Calculated properties

compound  system  method  result
ZrO2:Y (Pca2₁, 6.25% cation-site substitution, 1.56% of O sites vacant for charge balance)  clamped to the polar phase's (001) plane at -3% biaxial strain, in its own lowest orientation, one quasi-random Zr30Y2O63 cell  r²SCAN+rVV10  ECN of Y 6.3; mean bond length of yttrium atoms 2.250 Å; ECN of Zr 6.6; mean bond length of zirconium atoms 2.135 Å; ECN of O 3.4; mean bond length of oxygen atoms 2.138 Å
P42/nmc-phase Hf0.5Zr0.5O2 whose cation sites are 6.25% Y and whose O sites are 1.56% vacant, the vacancies compensating the dopant  clamped to the polar phase's (001) plane at -1% biaxial strain, in its own lowest orientation, one quasi-random Hf15Zr15Y2O63 cell  r²SCAN+rVV10  ECN of Y 7.7; mean bond length of yttrium atoms 2.308 Å; ECN of Hf 6.5; mean bond length of hafnium atoms 2.130 Å; ECN of Zr 6.8; mean bond length of zirconium atoms 2.154 Å